Task: estimate the optB88-vdW//rev-vdW-DF2 result for the reaction of adsorbed RuCl2(CO)3 with adsorbed SiCl3 to form adsorbed RuCl(CO)3 and SiCl4 on CsCl-type RuSi(110) with mixed Ru/Si termination (remark: this method puts whole depositions too far uphill).
Answer: reaction energy with each species adsorbed separately 0.83 eV